Computed values

compound, space group, theory, result
MnCoAs, F-43m, DFT (r2SCAN), net moment 1.00 μB/atom
AgCdVO4, I-4, DFT (r2SCAN), shear modulus 8 GPa; Young's modulus 22 GPa
calcium zinc oxysulfide, P63mc, "an optimally tuned hybrid (PBE-based, with a spin-orbit correction)", "calculated excess of the least direct gap over the band gap, by the optimally tuned hybrid 0.00 eV"
TiTaZn, P4/nmm, DFT (r2SCAN), energy of formation -0.07 eV/atom